Calculated properties

1. RuSn4 (P3121): HSE06 volume 23 Å³ per atom
2. alpha-YSF (P4/nmm): PBEsol bulk modulus B_0 115 GPa